LaZr2Zn in P4/mmm | MS-PBEl | mean density of states in a window of roughly ±0.2 eV centred on EF 0.667 states/eV per atom | average vF 3.428 10⁵ m/s
Sc2In2YN5 in R-3m, No. 166 | MN12-SX | calculated E_gap 1.85 eV